crystal; case; method; remark; result
bare monoclinic HfO2(-111); "band of the symmetric Hf-F stretch of F bonded to two Hf (mixed with the Hf-F stretch of F bonded to Hf and Mo; one mode per cell) at the reacting site after the step MoF6 → MoF5* + F*, 1.3 nm² cell"; r²SCAN+rVV10; "not checked against measurements; other bonds also changed, which the equation doesn't show; the product may have lower forms; less sure, as it couples to atoms that were held"; out-of-plane IR intensity per cell 15 km/mol
α-cristobalite SiO₂(101) slab bearing 4.9 single silanols (≡Si-OH) per square nanometer of surface; band of the Si-O stretch of OH bonded to Al and Si (one mode per cell) at the reacting site before the step Al-O-H* + Hf(NMe2)4 → Al-O-Hf(NMe2)3* + HNMe2 (earlier: AlMe3 monomer binds at O-H and loses Me as CH4, then H2O replaces the grafted group's Me with OH, releasing CH4 (twice)), 1.6 nm² cell; PBEsol; "not checked against measurements; less sure, as it couples to atoms that were held; rough, from few k-points"; in-plane IR intensity per cell (x + y) 480 km/mol
β-Si3N4(0001) with 6.0 NH2 and 6.0 NH per nm²; "band of the bend of CH bonded to two C and Hf (the 5th highest in wavenumber of 5 such; 5 modes per cell) at the reacting site after the step N-H* + Hf(MeCp)2Me(OMe) → N-Hf(MeCp)2(OMe)* + CH4, 1.5 nm² cell"; rev-vdW-DF2; "not checked against measurements; the product may have lower forms"; out-of-plane IR intensity per cell 23 km/mol
Ru(0001), with a quarter layer of O in hcp hollows (2×2); band of the umbrella of CH3 bonded to Ru (one mode per cell) at the reacting site after the step InMe3 → InMe2* + Me*, 1.0 nm² cell; r²SCAN+rVV10; "not checked against measurements; the product may have lower forms"; out-of-plane IR intensity per cell 1.7 km/mol